Q: What does DD-PBE0 on HSE06 geometries give for the V_Si–As_Si complex in quartz (SiO₂) (P3₂21, No. 154) (charge 0, spin 1/2, about C1 symmetry, nucleus: Si with 4 O at 1.60 to 1.69 Å, 2.44 Å from the atom with the most spin)?
A: The spin density integrated over the atom's Voronoi cell is 0.003 electrons.

Q: What does DD-PBE0 on HSE06 geometries give for Scᵢ in Si-I (charge +1, spin 1, about C3v symmetry, nucleus: Si with 4 Si at 2.31 to 2.44 Å and 1 Sc at 2.55 Å, 2.55 Å from the atom with the most spin) (remark: the ground state is unsure)?
A: The spin density integrated over the atom's Voronoi cell is 0.051 electrons.

Q: What does r²SCAN on HSE06 geometries give for interstitial Fe in 4H-SiC (P63mc) (4H polytype, charge -1, spin 1/2, about C1 symmetry, nucleus: C with 4 Si at 1.79 to 1.98 Å and 1 Fe at 2.00 Å, 2.0 Å from the atom with the most spin)?
A: The spin density integrated over the atom's Voronoi cell is 0.027 electrons.

Q: What does PBEsol on HSE06 geometries give for the V_O–N_O complex in ferroelectric orthorhombic HfO₂ (charge 0, spin 1/2, on the O site with 3 Hf at a mean 2.10 Å and the O site with 4 Hf at a mean 2.18 Å, about C1 symmetry, nucleus: Hf with 5 O at 2.08 to 2.19 Å and 1 N at 2.12 Å, 3.92 Å from the atom with the most spin) (remark: the electron may be partly the host's own)?
A: The spin density integrated over the atom's Voronoi cell is 0.159 electrons.

Task: estimate the r²SCAN on HSE06 geometries result for N_O in anatase TiO₂ (I4₁/amd, No. 141) (charge 0, spin 1/2, about C2v symmetry, nucleus: O with 3 Ti at 1.92 to 1.99 Å, 3.12 Å from the atom with the most spin, mean of 2 alike) (remark: this charge is never the stable one).
Answer: spin density integrated over the atom's Voronoi cell 0.011 electrons

Task: estimate the HSE06 result for a vacancy of Ge next to a vacancy of Si in zinc-blende SiGe (F-43m) (an ordered alloy, charge -2, spin 1, about Cs symmetry, nucleus: Si with 4 Ge at 2.40 to 2.42 Å, 8.06 Å from the atom with the most spin, mean of 2 alike).
Answer: spin density integrated over the atom's Voronoi cell 0.017 electrons, s-orbital spin population in the atom's PAW sphere 0.001 electrons and net p-electron spin within the atom's projector augmented-wave sphere 0.006 electrons

Q: What does r²SCAN on HSE06 geometries give for the P_Si–B_Si complex in β-Si₃N₄ (P6₃/m, No. 176) (charge +1, spin 1/2, about C1 symmetry, nucleus: Si with 4 N at 1.72 to 1.82 Å, 1.82 Å from the atom with the most spin)?
A: The spin density integrated over the atom's Voronoi cell is -0.003 electrons.

Task: estimate the HSE06 result for a vacancy of Ge in diamond-cubic Ge (Fd-3m) (at the measured lattice, charge -2, spin 1, about C3v symmetry, nucleus: Ge with 3 Ge at 2.49 to 2.51 Å, with the most spin, mean of 3 alike) (remark: the ground state is unsure; probably depends on the cell's size; sensitive to the k-mesh).
Answer: spin density integrated over the atom's Voronoi cell 0.231 electrons, s-orbital spin population in the atom's PAW sphere 0.052 electrons, net p-electron spin within the atom's projector augmented-wave sphere 0.092 electrons and atomic d spin population ρ_d (PAW sphere) 0.002 electrons